Calculated properties

We ran r2SCAN on AgF<sub>6</sub>Pt (C2/m) and found that its Ag-projected spin moment magnitude from a calculation with spin-orbit coupling is 0.45 μB.
When CoPtZn2 (P4/mmm) is calculated with r2SCAN, the Co-projected spin moment magnitude from a calculation with spin-orbit coupling is 1.76 μB.
We ran r²SCAN+rVV10 on Cl<sub>6</sub>LiPaRb (P-31c) and found that its Pa-projected spin moment magnitude from a calculation with spin-orbit coupling is 0.86 μB and its total spin magnetic moment with spin-orbit coupling is 0.93 μB per formula unit.
We ran r²SCAN+rVV10 on AuKTe<sub>3</sub>U (Cmcm) and found that its U-projected spin moment magnitude from a calculation with spin-orbit coupling is 2.06 μB.
When Na<sub>3</sub>Pa<sub>2</sub>ScTe<sub>6</sub> (C2/m) is calculated with r²SCAN+rVV10, the Sc-projected spin moment magnitude from a calculation with spin-orbit coupling is 0.28 μB and the Pa-projected spin moment magnitude from a calculation with spin-orbit coupling is 1.26 μB.
When BrF<sub>4</sub>Pu<sub>2</sub> (R-3m) is calculated with r²SCAN+U, the Pu-projected spin moment magnitude from a calculation with spin-orbit coupling is 4.69 μB and the total spin magnetic moment with spin-orbit coupling is 10.71 μB per formula unit.
When AgPaTe<sub>3</sub>Tl (Cmcm) is calculated with r²SCAN+rVV10, the Pa-projected spin moment magnitude from a calculation with spin-orbit coupling is 0.98 μB.
When BaIrLa<sub>2</sub>O<sub>8</sub> (P2/m) is calculated with r2SCAN, the Ir-projected spin moment magnitude from a calculation with spin-orbit coupling is 1.00 μB.
We ran r²SCAN+U on KPuF4 (P4/mmm) and found that its Pu-projected spin moment magnitude from a calculation with spin-orbit coupling is 4.32 μB.
When CuSiTh (P-6m2) is calculated with r2SCAN, the Th-projected spin moment magnitude from a calculation with spin-orbit coupling is 0.14 μB and the total spin magnetic moment with spin-orbit coupling is 0.48 μB per formula unit.
When AlPu<sub>3</sub> (Pm-3m) is calculated with r2SCAN, the Pu-projected spin moment magnitude from a calculation with spin-orbit coupling is 5.16 μB, the Al-projected spin moment magnitude from a calculation with spin-orbit coupling is 0.16 μB and the total spin magnetic moment with spin-orbit coupling is 16.94 μB per formula unit.
We ran r2SCAN on F<sub>4</sub>NpO<sub>2</sub>Rb<sub>2</sub> (C2/m) and found that its Np-projected spin moment magnitude from a calculation with spin-orbit coupling is 0.74 μB and its total spin magnetic moment with spin-orbit coupling is 0.94 μB per formula unit.
When Mn<sub>3</sub>SnTa<sub>2</sub> (P6<sub>3</sub>/mmc) is calculated with r2SCAN, the Mn-projected spin moment magnitude from a calculation with spin-orbit coupling is 2.99 μB.
When Gd2CuPo2O6(SO4)2 (P-1) is calculated with r²SCAN+U, the Gd-projected spin moment magnitude from a calculation with spin-orbit coupling is 6.82 μB and the Cu-projected spin moment magnitude from a calculation with spin-orbit coupling is 0.70 μB.
We ran r2SCAN on K3PuO4(OH)2·2H2O (P21/c) and found that its Pu-projected spin moment magnitude from a calculation with spin-orbit coupling is 0.92 μB and its total spin magnetic moment with spin-orbit coupling is 0.94 μB per formula unit.
We ran r2SCAN on KOsF8 (P4/nmm) and found that its Os-projected spin moment magnitude from a calculation with spin-orbit coupling is 0.46 μB.
When Tl2Ni(SO4)2·6H2O (P21/c) is calculated with r²SCAN+U, the Ni-projected spin moment magnitude from a calculation with spin-orbit coupling is 1.73 μB and the total spin magnetic moment with spin-orbit coupling is 2.00 μB per formula unit.
When CuF<sub>2</sub>ITl (P2<sub>1</sub>/m) is calculated with r2SCAN, the Cu-projected spin moment magnitude from a calculation with spin-orbit coupling is 0.58 μB, the I-projected spin moment magnitude from a calculation with spin-orbit coupling is 0.16 μB and the total spin magnetic moment with spin-orbit coupling is 0.98 μB per formula unit.
When AgEuGdTe<sub>3</sub> (P2<sub>1</sub>/m) is calculated with r²SCAN+rVV10, the Eu-projected spin moment magnitude from a calculation with spin-orbit coupling is 6.85 μB, the Gd-projected spin moment magnitude from a calculation with spin-orbit coupling is 7.01 μB and the total spin magnetic moment with spin-orbit coupling is 13.95 μB per formula unit.
When PtVZr<sub>2</sub> (P4/mmm) is calculated with r2SCAN, the V-projected spin moment magnitude from a calculation with spin-orbit coupling is 1.91 μB.
When CoInTiTe3 (P21/m) is calculated with r²SCAN+rVV10, the Co-projected spin moment magnitude from a calculation with spin-orbit coupling is 1.80 μB.
We ran r2SCAN on TiFePt14 (P4/mmm) and found that its Fe-projected spin moment magnitude from a calculation with spin-orbit coupling is 3.54 μB and its total spin magnetic moment with spin-orbit coupling is 5.50 μB per formula unit.
When EuGeHIr (P4/nmm) is calculated with r2SCAN, the Eu-projected spin moment magnitude from a calculation with spin-orbit coupling is 6.47 μB and the total spin magnetic moment with spin-orbit coupling is 6.77 μB per formula unit.
We ran r²SCAN+rVV10 on CrSnTe<sub>4</sub> (Imma) and found that its Cr-projected spin moment magnitude from a calculation with spin-orbit coupling is 3.01 μB.
We ran r2SCAN on AmFrN<sub>3</sub>O<sub>11</sub> (R-3c) and found that its Am-projected spin moment magnitude from a calculation with spin-orbit coupling is 2.47 μB and its total spin magnetic moment with spin-orbit coupling is 2.90 μB per formula unit.
We ran r2SCAN on Co<sub>2</sub>GaIr<sub>2</sub>Ti<sub>2</sub>Zn (P-4m2) and found that its Co-projected spin moment magnitude from a calculation with spin-orbit coupling is 1.32 μB.
We ran r2SCAN on PuGa2 (P6/mmm) and found that its Pu-projected spin moment magnitude from a calculation with spin-orbit coupling is 4.86 μB and its total spin magnetic moment with spin-orbit coupling is 5.26 μB per formula unit.
We ran r²SCAN+rVV10 on Cl<sub>4</sub>Pu (Cmmm) and found that its Pu-projected spin moment magnitude from a calculation with spin-orbit coupling is 3.68 μB and its total spin magnetic moment with spin-orbit coupling is 3.85 μB per formula unit.
When Sc4CSb2 (I4/mmm) is calculated with r2SCAN, the Sc-projected spin moment magnitude from a calculation with spin-orbit coupling is 0.16 μB and the total spin magnetic moment with spin-orbit coupling is 1.27 μB per formula unit.
We ran r2SCAN on O<sub>6</sub>OsRhYb<sub>2</sub> (C2/m) and found that its Yb-projected spin moment magnitude from a calculation with spin-orbit coupling is 0.47 μB, its Os-projected spin moment magnitude from a calculation with spin-orbit coupling is 0.84 μB and its total spin magnetic moment with spin-orbit coupling is 2.69 μB per formula unit.
We ran r2SCAN on Li<sub>5</sub>O<sub>5</sub>Os (C2/m) and found that its Os-projected spin moment magnitude from a calculation with spin-orbit coupling is 1.18 μB.
When F<sub>9</sub>K<sub>5</sub>Pa (Cmc2<sub>1</sub>) is calculated with r2SCAN, the Pa-projected spin moment magnitude from a calculation with spin-orbit coupling is 0.76 μB and the total spin magnetic moment with spin-orbit coupling is 0.94 μB per formula unit.